Calculated properties

ScPdAl (space group Pnma) | r²SCAN | real part of the relative permittivity at 633 nm: -2.0 | ε″(633 nm): 21
La4Ir8P7 (space group P21/m, No. 11) | r²SCAN | mean Bader atomic volume of lanthanum: 19.4 Å^3 | mean Bader atomic volume of iridium: 19.3 Å^3 | mean Bader atomic volume of phosphorus: 15.2 Å^3
CuTiTeO6 (space group C2/c, No. 15) | r²SCAN | mean atomic volume: 11.3 A^3/atom
Cu2Co(AsO4)2 (space group P-1) | r²SCAN+U | enthalpy of formation: -1.23 eV per atom